DFT results

Crystal	Theory	Formation energy (references: atom in bulk crystalline Si, host with the same charge) [eV]	net energy change on hopping [eV]
O hopping along O-Si⁴⁺-O at a thick Si(001)/SiO2 interface, model D (around 16: Si-O-Si 131° and 139°) with charge +1	PET-MAD (a learned potential)	4.09	0.0895